DFT results

DFT-PBE predicts that CuHg₃ (Fm-3m) has a calculated electronic band gap of 0.0 eV.
DFT-PBEsol gives a two-dimensional structure of Fe₂S₂Se (remark: not the ground state; doubtful) a net magnetic moment μ of 0.3 μB/atom.
DFT-PBE predicts that SnCSi2O8 (C2) (+3% biaxial strain in the (010) plane) has an effective mass of electrons of 0.72 mₑ.
DFT-PBEsol predicts that rutile-type vanadium difluoride (-0.5% equibiaxial strain in (001)) has an a-axis lattice constant of 4.709 Å, a c of 3.263 Å, a mass density of 4.082 g cm⁻³, a mean nearest-neighbor separation of 2.049 Å, a min. V–1NN distance of 2.049 Å and a largest V–ligand distance in the first coordination shell of 2.074 Å. In experiments on unstrained VF2 (P42/mnm), the density is 3.96 g/cm³ (293 K). In experiments on unstrained VF2 (rutile, P42/mnm), a = 4.8, c = 3.24 Å (X-ray diffraction).
PBEsol+SOC gives HgZrNSb (P3m1) an average Fermi velocity of 2.604 10⁵ m/s.
DFT (LDA) predicts that NiCo₃Si₈ (Cmmm) has an atomic volume of 12 A^3/atom.
r2SCAN+D3(BJ) predicts that In6Ga2Se5S3 (Pm) has a calculated electronic band gap of 1.0 eV.
SCAN predicts that AuAg (R-3m) (relaxed from the CuPt structure type) (remark: doubtful: it includes the strain energy of another functional's geometry) has an E − E(R-3m) of -24.26 meV atom⁻¹.
DFT (LDA) gives CrRuCl3Br3 (R3) a density of states within about 0.2 eV of the Fermi energy of 0.788 states/eV per atom, an electron spin polarization in an energy window around E_F of 86.37 % and a largest on-site spin moment of 2.606 μ_B.
DFT-PBEsol predicts that GeHf₂O₆ (C222) has a ΔE_f of -2.6 eV atom⁻¹.
PET-OMat-S (machine-learned potential) predicts that Na9Pb4 (Cmcm) has a ΔE_f of -0.2 eV atom⁻¹. As measured, Na9Pb4 (P63/mmc) has a formation enthalpy of -272 kJ/mol (298 K).
rev-vdW-DF2 gives WMoTe₄ (P-6m2) an elastic stiffness constant C33 of 42.53 GPa, an elastic stiffness constant C44 of 13.53 GPa and a Poisson's ratio (Hill) of 0.226.